First-principles data

LiNbO2 (P63/mmc) by LDA -> orientationally averaged effective hole mass (harmonic average) 0.641 m0
Ga$_{2}$InP$_{3}$ (P3m1), -0.75% (0001) biaxial strain by optB88-vdW -> orientationally averaged effective hole mass (harmonic average) 0.198 m0